Simulation summary

LaRh2P2 (112) surface (P4/nmm, tetragonal) by r2SCAN meta-GGA => E_vac − E_F 3.86 eV
Ta2Ir2AlSb (102) surface (I-42d, tetragonal) by DFT (PBEsol) => E_vac − E_F 4.41 eV
Zr2Ti5Al13 (115) surface (P4/mmm, tetragonal) by r2SCAN meta-GGA => E_vac − E_F 4.33 eV
HoErWB6 (11-20) surface (P6mm, hexagonal) by r²SCAN+rVV10 => E_vac − E_F 3.71 eV
PtGaAl (R-3m), (0001) surface by r2SCAN meta-GGA => E_vac − E_F 4.44 eV
Sc4ZrN4 (133) surface (C2/m, monoclinic) by r2SCAN meta-GGA => E_vac − E_F 2.64 eV
Pd5B2 (201) surface (C2/c, monoclinic) by r2SCAN meta-GGA => E_vac − E_F 4.80 eV
α-zirconium (10-11) surface by r2SCAN meta-GGA => E_vac − E_F 3.81 eV; vs experiment: Zr (P63/mmc): work function 4.05 eV (thermionic)
CoCu2Ga7 (P4/mnc), (100) surface, no spin by r2SCAN meta-GGA => E_vac − E_F 4.40 eV
IrCd4 (Im-3m), (211) surface by r2SCAN meta-GGA => E_vac − E_F 3.96 eV
Lu2SnO (011) surface (Cmcm, orthorhombic) by r2SCAN meta-GGA => E_vac − E_F 3.61 eV
NbTeCl (100) surface (C2/m, monoclinic) by r²SCAN+D4 => E_vac − E_F 4.94 eV
Mg2Sn5Te8 (10-10) surface (P-3m1, trigonal) by r2SCAN meta-GGA => E_vac − E_F 4.89 eV
LaPt4Hg (110) surface (F-43m, cubic) by r2SCAN meta-GGA => E_vac − E_F 4.30 eV
Ni2Si (dinickel silicide) (Pnma, orthorhombic), (210) slab, without spin polarization by r2SCAN meta-GGA => E_vac − E_F 5.03 eV; vs experiment: Ni2Si (Pnma): work function 4.94 eV
Pt3Te8 (0001) surface (P-3m1, trigonal) by r2SCAN meta-GGA => E_vac − E_F 4.80 eV